Computed values

revPBE+D3 run on orthorhombic lanthanum gallate (Pnma) finished: calculated Eg^dir = 3.71 eV; vs experimental value: band gap = 4.4 eV (orthorhombic perovskite)